Within r²SCAN, static, by perturbation theory, Ba2BiInS5 (Cmc21) is found to have a static SHG d_max (parallel polarizations) of 6.18 pm/V and a powder-averaged static SHG coefficient of 4.45 pm/V. ZnN2H4Te (P21, no. 4) was studied in r²SCAN, static, by perturbation theory, where its static SHG d_max (parallel polarizations) equals 7.08 pm/V and its powder-averaged static SHG coefficient equals 4.72 pm/V. GaAsP2O8 (C2/c, no. 15) was studied in the static χ⁽²⁾, static, by perturbation theory, where its static SHG d_max (parallel polarizations) equals 0.00 pm/V and its powder-averaged static SHG coefficient equals 0.00 pm/V. Within r²SCAN, static, by perturbation theory, Te2O5 (P21, no. 4) is found to have a static SHG d_max (parallel polarizations) of 26.77 pm/V and a powder-averaged static SHG coefficient of 15.21 pm/V. Within r²SCAN, static, by perturbation theory, Pb3TeO4I2 (Amm2, no. 38) is found to have a static SHG d_max (parallel polarizations) of 21.40 pm/V and a powder-averaged static SHG coefficient of 17.85 pm/V.